[PBEsol+SOC] RbCrSe2 [R-3m, no. 166], using the CsCrSe2 cell parameters: total magnetic moment per atom = 0.75 Bohr magnetons per atom
[DFT (PBEsol)] FeNiSb [P-62m, no. 189] (remark: not the ground state): total magnetic moment per atom = 0.69 Bohr magnetons per atom [measured: FeNiSb (C1_b half-Heusler, F-43m): saturation moment per atom = 0.787 μB]
[DFT (r2SCAN)] Sr2NiF6 [P-3m1]: total magnetic moment per atom = 0.22 Bohr magnetons per atom
[DFT-LDA] Ti3TaRu3Co [P4mm, no. 99]: total magnetic moment per atom = 0.00 Bohr magnetons per atom